Calculations on Ce on In's site in zinc-blende InP in F-43m with r2SCAN+rVV10 with HSE06 band edges (remark: not checked against measurements) yield a zero phonon line (electron capture at charge +1) of 1.16 eV.